Compound, Case, Method, Remark, Result
amorphous In-Zn-O with In:Zn = 5:1, "O atom (bonded to 4 In; 3.94 Å from the defect) at interstitial H (charge -1; as a hydroxyl; nearest metals Zn at 2.4 Å, In at 2.6 Å, In at 2.6 Å, In at 2.7 Å and In at 2.9 Å)", HSE06 on r2SCAN geometries, "such values missed their lab check; a learned potential made the glass; metals trap two of the electrons, and in HSE06 such forms are almost never as stable as charge +1; includes a lasting rearrangement of the glass", ¹⁷O quadrupolar coupling constant C_Q 2.15 MHz
"amorphous multicomponent oxide with In, Ga and Zn cations in a mole ratio of 3:2:1", "O atom (bonded to 2 In and 2 Ga at 1.94 to 2.29 Å), defect-free, quenched sample 5", DFT (r2SCAN), such values missed their lab check; a learned potential made the glass, ¹⁷O quadrupolar coupling constant C_Q -2.22 MHz; quadrupolar asymmetry parameter η_Q 0.55
amorphous Ga-Zn-O with Ga:Zn = 5:1, "O atom (bonded to 3 Ga; 3.02 Å from the defect) at interstitial H (charge -1; as a hydroxyl; nearest metals Ga at 2.4 Å, Ga at 2.6 Å, Zn at 2.7 Å, Ga at 3.0 Å and Ga at 3.2 Å)", HSE06 on r2SCAN geometries, such values missed their lab check; a learned potential made the glass; metals trap two of the electrons; includes a lasting rearrangement of the glass, ¹⁷O quadrupolar coupling constant C_Q 3.55 MHz
amorphous In-Ga oxide (In:Ga = 1:5), "O atom (bonded to 1 In and 2 Ga at 1.88 to 2.10 Å), defect-free, quenched sample 3", HSE06 on r2SCAN geometries, such values missed their lab check; a learned potential made the glass, ¹⁷O quadrupolar coupling constant C_Q 6.95 MHz
amorphous Ga-Zn-O with Ga:Zn = 1:1, "O atom (bonded to 1 Ga and 2 Zn; 3.03 Å from the defect) at interstitial H (charge -1; as H on metal; nearest metals Zn at 1.6 Å, Zn at 1.8 Å, Ga at 3.1 Å, Ga at 3.2 Å and Zn at 3.3 Å)", HSE06 on r2SCAN geometries, such values missed their lab check; a learned potential made the glass; usually not the lowest form at this charge, ¹⁷O quadrupolar coupling constant C_Q 5.59 MHz
"amorphous multicomponent oxide with In, Ga and Zn cations in a mole ratio of 1:1:2", "O atom (bonded to 2 In and 1 Ga; 3.68 Å from the defect) at interstitial H (charge +1; as a hydroxyl; nearest metals In at 2.7 Å, In at 2.8 Å, Zn at 2.9 Å, Zn at 2.9 Å and Ga at 3.1 Å)", HSE06 on r2SCAN geometries, such values missed their lab check; a learned potential made the glass, ¹⁷O quadrupolar coupling constant C_Q 5.44 MHz
"amorphous multicomponent oxide with In, Ga and Zn cations in a mole ratio of 1:4:1", "O atom (bonded to 2 Ga and 1 Zn at 1.82 to 1.96 Å), defect-free, quenched sample 7", DFT (r2SCAN), such values missed their lab check; a learned potential made the glass, ¹⁷O quadrupolar coupling constant C_Q -4.81 MHz; quadrupolar asymmetry parameter η_Q 0.74
amorphous In-Ga-Zn oxide (In:Ga:Zn = 2:3:1), "O atom (bonded to 1 In and 3 Ga; to 1 In and 2 Ga without the defect; 3.53 Å from the defect) at an O vacancy holding two H (charge +2; as one H on metal and a hydroxyl; the missing O was bonded to 1 In and 2 Ga; nearest metals Ga at 1.9 Å, In at 1.9 Å, Ga at 3.1 Å, Ga at 3.2 Å and Ga at 3.6 Å)", LAK on r2SCAN geometries, such values missed their lab check; a learned potential made the glass; includes a lasting rearrangement of the glass, ¹⁷O quadrupolar coupling constant C_Q -2.37 MHz
amorphous In-Ga oxide (In:Ga = 1:2), "O atom (bonded to 1 In and 2 Ga; to 2 In and 1 Ga without the defect; 2.49 Å from the defect) at an O vacancy (charge +2; the missing O was bonded to 3 Ga; nearest metals Ga at 2.2 Å, Ga at 2.6 Å, Ga at 2.6 Å, Ga at 3.1 Å and Ga at 3.2 Å)", DFT (r2SCAN), such values missed their lab check; a learned potential made the glass; includes a lasting rearrangement of the glass, ¹⁷O quadrupolar coupling constant C_Q 6.21 MHz; quadrupolar asymmetry parameter η_Q 0.45
amorphous In-Ga-Zn oxide (In:Ga:Zn = 2:1:3), "O atom (bonded to 2 In and 2 Zn; 2.86 Å from the defect) at an O vacancy (charge +2; the missing O was bonded to 2 In and 1 Zn; nearest metals Zn at 2.4 Å, Zn at 2.6 Å, In at 2.7 Å, In at 3.0 Å and In at 3.1 Å)", LAK on r2SCAN geometries, such values missed their lab check; a learned potential made the glass, ¹⁷O quadrupolar coupling constant C_Q 3.19 MHz
amorphous In-Ga oxide (In:Ga = 1:1), "O atom (bonded to 1 In and 2 Ga; 3.24 Å from the defect) at interstitial H (charge -1; as H on metal; nearest metals Ga at 1.5 Å, In at 2.3 Å, Ga at 3.2 Å, In at 3.3 Å and Ga at 3.3 Å)", DFT (r2SCAN), such values missed their lab check; a learned potential made the glass; usually not the lowest form at this charge, ¹⁷O quadrupolar coupling constant C_Q 5.80 MHz; quadrupolar asymmetry parameter η_Q 0.40
amorphous Ga-Zn-O with Ga:Zn = 2:1, "O atom (bonded to 2 Ga and 1 Zn at 1.82 to 2.01 Å) (the lower in coupling of 2 such), defect-free, quenched sample 7", DFT (r2SCAN), such values missed their lab check; a learned potential made the glass, ¹⁷O quadrupolar coupling constant C_Q -3.69 MHz; quadrupolar asymmetry parameter η_Q 0.84
amorphous In-Zn oxide (In:Zn = 1:2), "O atom (of a hydroxyl; neighbours Zn at 1.99 Å (which has 4 O), In at 2.23 Å (6 O), In at 2.35 Å (5 O); H at 0.980 Å; 0.98 Å from the defect) at interstitial H (charge -1; as a hydroxyl; nearest metals Zn at 2.2 Å, Zn at 2.2 Å, Zn at 2.6 Å, In at 2.7 Å and In at 2.9 Å)", DFT (r2SCAN), "such values missed their lab check; a learned potential made the glass; it may ionize in a larger cell; metals trap two of the electrons, and in HSE06 such forms are almost never as stable as charge +1", ¹⁷O quadrupolar coupling constant C_Q -5.57 MHz; quadrupolar asymmetry parameter η_Q 0.24
amorphous In-Ga-O with In:Ga = 3:1, "O atom (bonded to 4 In; 3.23 Å from the defect) at interstitial H (charge -1; as a hydroxyl; nearest metals In at 2.3 Å, In at 2.4 Å, In at 2.7 Å, In at 2.9 Å and In at 2.9 Å)", DFT (r2SCAN), "such values missed their lab check; a learned potential made the glass; metals trap two of the electrons, and in HSE06 such forms are almost never as stable as charge +1", ¹⁷O quadrupolar coupling constant C_Q -2.04 MHz; quadrupolar asymmetry parameter η_Q 0.80
amorphous In-Zn-O with In:Zn = 2:1, "O atom (bonded to 3 In; 3.02 Å from the defect) at interstitial H (charge -1; as a hydroxyl; nearest metals In at 2.4 Å, In at 2.7 Å, In at 2.7 Å, In at 3.3 Å and In at 3.4 Å)", HSE06 on r2SCAN geometries, "such values missed their lab check; a learned potential made the glass; it may ionize in a larger cell; metals trap two of the electrons, and in HSE06 such forms are almost never as stable as charge +1", ¹⁷O quadrupolar coupling constant C_Q -2.19 MHz
amorphous In-Zn-O with In:Zn = 1:3, "O atom (bonded to 2 In and 2 Zn; to 3 In and 1 Zn without the defect; 3.40 Å from the defect) at an O vacancy (charge +2; the missing O was bonded to 2 In and 2 Zn; nearest metals Zn at 2.1 Å, Zn at 2.5 Å, In at 2.5 Å, Zn at 2.9 Å and In at 2.9 Å)", LAK on r2SCAN geometries, such values missed their lab check; a learned potential made the glass; includes a lasting rearrangement of the glass, ¹⁷O quadrupolar coupling constant C_Q 2.35 MHz
amorphous In-Ga-O with In:Ga = 2:1, "O atom (bonded to 1 In and 2 Ga; to 2 In and 2 Ga without the defect; 2.83 Å from the defect) at an O vacancy (charge +2; the missing O was bonded to 2 In and 1 Ga; nearest metals Ga at 2.6 Å, In at 2.6 Å, In at 2.8 Å, In at 3.2 Å and In at 3.4 Å)", HSE06 on r2SCAN geometries, such values missed their lab check; a learned potential made the glass; includes a lasting rearrangement of the glass, ¹⁷O quadrupolar coupling constant C_Q 5.69 MHz
a-InGaZnO₄ at a low density of 5.53 g/cm³, "O atom (bonded to 3 In and 1 Zn; 2.70 Å from the defect) at an O vacancy holding one H (charge -1; as H on metal; the missing O was bonded to 3 In and 1 Zn; nearest metals Zn at 2.1 Å, In at 2.3 Å, In at 2.5 Å, In at 2.5 Å and In at 2.8 Å)", HSE06 on r2SCAN geometries, "such values missed their lab check; a learned potential made the glass; it may ionize in a larger cell; metals trap two of the electrons, and in HSE06 such forms are almost never as stable as charge +1", ¹⁷O quadrupolar coupling constant C_Q -2.97 MHz